DFT results

Calculations on the gas-phase ion-pair formation e⁻ + SiEt(OMe)2 → Si(OMe)2⁺ + C2H5⁻ + e⁻ with r2SCAN-D4//ωB97X-D3(BJ) (remark: not checked against measurements) yield a thermochemical threshold at 0 K of 10.30 eV. Calculations on the gas-phase dissociative electron attachment e⁻ + Si(OMe)2(OtBu) → Si(OMe)2 + OtBu⁻ with B2GP-PLYP-D3(BJ)//ωB97X-D3(BJ) (remark: not checked against measurements) yield a thermochemical threshold at 0 K of 1.13 eV. Calculations on the gas-phase dissociative ionization e⁻ + CuCl(vtms) → Cu(vtms) + Cl⁺ + 2 e⁻ (vtms: vinyltrimethylsilane) with ωB97M-V//ωB97X-D3(BJ) (remark: not checked against measurements) yield a thermochemical threshold at 0 K of 18.15 eV. With B2GP-PLYP-D3(BJ)//ωB97X-D3(BJ), we obtain for the gas-phase ion-pair formation e⁻ + MoOCl(OEt) → MoCl(OEt)⁺ + O⁻ + e⁻ (remark: not checked against measurements) a thermochemical threshold at 0 K of 12.74 eV.